Q: What does PET-OMat-S (machine-learned potential) give for trigonal NiAgBi2 (P-3m1)?
A: The lowest optical phonon at the zone centre (negative if imaginary) is 75.66 cm⁻¹.

Q: What does MACE-MPA-0 (machine-learned potential) give for Ru3Co2Ni2 (R-3m)?
A: The lowest optical phonon at the zone centre (negative if imaginary) is 64.84 cm⁻¹.